First-principles data

Formula; Symmetry; System; Functional; Remark; Result
amorphous Si3N4 functionalized with NH2 (4.3/nm²) and NH (4.3/nm²); -; "etch step (*N)Si(OH)3 + H2O(g) + H2O(g) → *NH + H2O(g) + Si(OH)4(g) (H2O breaking the last Si-N back bond, with a second H2O as the proton's relay; once the site has reacted with 2 H2O), reaction site: Si, initial bonds to O: 1.62, 1.64 and 1.64 Å, to N: 1.75 Å, bond broken: 1.75 Å, cell area: 1.16 nm²"; rev-vdW-DF2//r2SCAN+rVV10; "not checked against measurements; its edge-sharing tetrahedra may be unusually reactive; one patch of a glass that a learned potential made; one site of one small amorphous model; the surface is metastable, as it has a lower form"; "reaction energy (from the separated reactants to the separated products) 0.07 eV; reaction energy (from the separated reactants to the adsorbed products, before desorption) -1.57 eV; desorption energy of both gaseous products 1.64 eV"
HfN; Fm-3m; Ti on Hf's site at the coherent twin boundary through the cations on (111); PBEsol on r2SCAN geometries; "not checked against measurements; the reference site may not be converged"; "segregation energy (on the site nearest the fault plane, negative if bound) 0.242 eV; segregation energy (on the lowest site near the fault, negative if bound) 0.095 eV"
C54-type TiSi2(001), clean and reconstructed, after Br adsorption at 15.3 nm⁻²; -; 1.57 nm^2 surface supercell; r2SCAN+rVV10; "a lower structure may exist; a rebuilt layer, which a real surface needn't reach; r2SCAN+rVV10's magnetism here may be an artefact"; number of broken back bonds in the cell 52
2H-MoSe2; -; Sc substituting for Mo; DD-RSH-CAM; this method missed its lab check; highest stable charge 0.00 e
baddeleyite (ZrO2); -; complex of Ge substituting for Zr and F substituting for O, charge 0, spin 1/2, on the O site with 3 Zr at a mean 2.09 Å, about C1 symmetry, nucleus: Zr with 7 O at 2.06 to 2.28 Å, 3.74 Å from the atom with the most spin; r2SCAN on HSE06 geometries; this charge is never the stable one; "quadrupole coupling eQVzz/h of ⁹¹Zr -20.6 MHz; net spin on the atom (in its Voronoi cell) 0.005 electrons"
hydrogen interstitial defect in a-In-Sb-O, In/Sb = 5/1; -; mean of the values at the individual sites; HISS; "a learned potential made the glass; not checked against measurements; only 4 of 12 sites gave a value; a larger cell would probably lower r2SCAN's barrier at most sites"; lowest single-hop barrier (charge -1, from H on metal to a hydroxyl) 0.92 eV
amorphous indium zinc oxide with an atomic In:Zn ratio of 2:1; -; "O atom (neighbours In at 2.08 Å (which has 6 O), In at 2.10 Å (5 O), In at 2.14 Å (5 O); 2.88 Å from the defect) at an O vacancy (charge 0; the missing O was bonded to 3 In; nearest metals In at 1.6 Å, In at 2.0 Å, In at 2.3 Å, In at 3.6 Å and In at 3.6 Å), 1 eV smearing, energy calibration from the experimental ZnO peak position"; r2SCAN with half a core hole; "such values missed their lab check; a learned potential made the glass; it may ionize in a larger cell"; "onset of the O K-edge absorption (where the cross-section reaches 0.25 Mb) 530.62 eV; centroid of the O K-edge absorption (over 528 to 548 eV) 538.13 eV; peak energy of the O K-edge absorption (1st of 4 peaks) 532.6 eV; peak energy of the O K-edge absorption (2nd of 4 peaks) 536.0 eV; peak energy of the O K-edge absorption (3rd of 4 peaks) 538.7 eV; peak energy of the O K-edge absorption (4th of 4 peaks) 542.0 eV"
one V adatom on pristine θ-TaN(0001) with Ta termination; -; -; RPBE; the same calculation in r2SCAN+rVV10 missed its lab check on barriers; hopping diffusion barrier in the easiest direction 0.124 eV
cubic ordered Ga0.75Al0.25P; P-43m; Ag substituting for Ga, chemically ordered alloy; r2SCAN with HSE06 band edges; a charge may not be stable; highest stable charge 1 e
hydrogen interstitial defect in a-In-Si-O, In/Si = 5/1; -; 155-atom model no. 4, EF = E_CBM, chemical potential from ½H2; HSE06 (relaxed in HSE06); "a learned potential made the glass; not checked against measurements"; "formation energy at the most stable site (charge +1) -1.24 eV; formation energy at the most stable site (charge -1, counting only the hydride at -1) 0.79 eV"
tetragonal W2N; I41/amd; Li_{i} migration; r²SCAN; -; "Bader charge of Li (at the transition state) 0.75 e; magnetic moment of Li (at the transition state) 0 μB; relaxation volume (at the transition state) 10.9 Å³; shortest Li-N distance (at the transition state) 2.05 Å; shortest Li-W distance (at the transition state) 2.06 Å"
reaction Zr(CH3CH(CH2)CH3)Cl3* → Zr(CH3C(CH2)CH3)Cl3* + H* on Al-terminated D023-ZrAl3(110); -; -; rev-vdW-DF2; the barrier may be too low, as DFT didn't follow the whole path; "C-H distance in the transition state (breaking bond) 1.50 Å; magnitude of the transition state's imaginary frequency (rigid slab) 563 cm-1; net Bader charge on the adsorbate in the transition state -1.27 e; zero-point correction to the forward barrier -0.13 eV"